Simulation summary

formula & space group & case & method & remark & result \\
\hline
Lu2MnNi3Ge4 & C222 & - & PBEsol & - & density of states within about 0.4 eV of the Fermi energy 0.626 states/eV per atom; G_VRH 62.27 GPa; E_VRH 162.6 GPa; maximum phonon frequency at Γ (simulation cell) 340.5 1/cm; alloy formation enthalpy from the I4/mmm parent compounds LuMn2Ge2 and LuNi2Ge2 16.40 meV per atom; ν_VRH 0.306 \\
Mg6Pd2Ga & P-3m1 & - & r2SCAN & - & density of states within about 0.2 eV of the Fermi energy 0.272 states/eV per atom \\
V2MoTe6 & C2/m & -2.25% uniaxial strain along [010] & r2SCAN+D3(BJ) & - & unit-cell parameter a 17.25 Å; lattice parameter b 3.470 Å; lattice parameter c 8.047 Å; density 7.180 g/cm^3; mean distance to the closest neighbouring atom 2.618 Å; minimum distance from Te to its nearest neighbors 2.545 Å \\
Pb2Sn3HgSe6 & Cm & - & PBEsol & - & average volume per atom 26 Å^3/atom \\
RbBa2TaO5 & Immm & - & PBEsol & - & G_VRH 35.55 GPa; E_VRH 94.23 GPa; ν_VRH 0.325; isotropic aggregate VP 4.571 km/s; transverse acoustic velocity vT in polycrystalline form 2.326 km/s \\
ZrTi5N6 & P4/mmm & - & PBEsol & - & enthalpy of formation -1.9 eV/atom \\
CuC4N2H4Cl2 & C2/m & - & r2SCANh & - & calculated bandgap energy 2.3 eV \\
Ge3Pb6C & R3m & - & rev-vdW-DF2 & doubtful: it includes the strain energy of another functional's geometry & enthalpy of formation 0.6 eV/atom \\